{"compound": "LuLaCCl2", "space_group": "P3m1", "method": "r2SCAN+D4", "mass density [g/cm3]": 5.67, "energy above the convex hull of competing phases [meV per atom]": 143}
{"compound": "Pd2Th2Y", "space_group": "R-3", "method": "DFT (r2SCAN)", "electron velocity at the Fermi level [10⁵ m/s]": 2.07}
{"compound": "K2NaB3F12", "space_group": "P212121", "method": "r2SCAN+rVV10", "atomic volume [Å³ per atom]": 14.9}
{"compound": "SnAsBr", "space_group": "P3m1", "method": "r2SCAN+rVV10 with independent particles and r2SCAN+rVV10's gap", "ion-clamped dielectric constant within the independent-particle approximation (IPA)": 8.05, "spread in the absorption edge across light polarizations [eV]": 0.78}
{"compound": "TlIrCs2H6", "space_group": "Fm-3m", "method": "DFT (r2SCAN)", "conduction-band effective mass [mₑ]": 0.54}
{"compound": "BaSrBe4N4", "space_group": "P4/m", "system": "temperature: 300", "method": "Boltzmann equation in PET-OMAD (on a structure that the potential relaxed and DFT didn't)", "phonon mean free path at 50% cumulative lattice thermal conductivity at 300 K (BTE, machine-learning potential) [nm]": 8.7}
{"compound": "BiCuK2", "space_group": "Cmcm", "method": "DFT (r2SCAN)", "electronic contribution to the dielectric constant": 7.00}
{"compound": "HgPb4Te5", "space_group": "P3m1", "method": "r2SCAN, of the electrons alone, at long wavelengths", "linear birefringence": 0.206, "refractive index": 4.308}
{"compound": "Ta(TeO3)2Cl", "space_group": "R-3m", "method": "r2SCAN+rVV10", "theoretical bandgap [eV]": 3.38}
{"compound": "AcSbTe3Se", "space_group": "P4/nmm", "method": "r2SCAN+rVV10", "mass density [g/cm3]": 7.26, "energy above the convex hull of competing phases [meV per atom]": 38, "cohesive energy [eV per atom]": 3.79, "Fermi-level density of states [per eV per atom]": 0.26}
{"compound": "CoHo2Ge6", "space_group": "Amm2", "method": "PBEsol, at 300 K with vibrations", "finite-temperature volume V at 300 K (DFT-PBEsol, vibrations included) [Å³ per atom]": 18.63}
{"compound": "RbBiCl3F", "space_group": "Pmma", "method": "r2SCAN+rVV10", "mass density [g/cm3]": 4.22, "energy above the convex hull of competing phases [meV per atom]": 51, "cohesive energy [eV per atom]": 3.28}
{"compound": "In3Sr4Ge4", "space_group": "C2/m", "method": "DFT (r2SCAN)", "flat-surface solar absorptance [%]": 48, "localized surface plasmon resonance quality factor −ε_1/ε_2 at 300 nm": 0.54, "reflectance at 300 nm [%]": 54, "daylight transmittance at a film thickness of 10 nm [%]": 24, "variation of reflectance R with polarisation at 300 nm [points]": 7}
{"compound": "SnPb6Na", "space_group": "P4/mmm", "method": "PBEsol with the coupling to phonons", "electronic specific heat coefficient γ [mJ/(mol K²)]": 16.27}
{"compound": "ScMgH4", "space_group": "R-3m", "method": "DFT (r2SCAN)", "current spin polarization (I_maj − I_min)/(I_maj + I_min) [%]": 0.0}
{"compound": "ZrPS", "space_group": "P4/nmm", "method": "DFT (r2SCAN)", "mass density [g/cm3]": 5.02, "energy above the convex hull of competing phases [meV per atom]": 67, "cohesive energy [eV per atom]": 5.42, "Fermi-level density of states [per eV per atom]": 0.32}